First-principles data

cyclo-C(CH2CH3)CH2CH2CHCHCH adsorption structure on Mo(111)
functional: rev-vdW-DF2
minimum bond length from adsorbed-species carbon to surface molybdenum: 2.24 Å
minimum bond length from adsorbed-species hydrogen to surface molybdenum: 2.07 Å
longest C-C bond length in the adsorbate: 1.53 Å
intra-adsorbate C–H bond length: 1.16 Å